DFT results

We ran DFT (r2SCAN) on W₃SiN₅ (space group #187) and found that its magnetization M is 0.00 μB/atom.